According to HSE06, the (Va$_\text{N}$–Si$_\text{B}$) defect complex in c-BN (charge 0, spin 1, about C3v symmetry, nucleus: N with 4 B at 1.54 to 1.57 Å, 2.8 Å from the atom with the most spin, mean of 6 alike) (remark: the sign means little, as η is near 1) has a ¹⁴N quadrupole coupling constant e²qQ/h of 0.21 MHz and an EFG asymmetry parameter η of 1.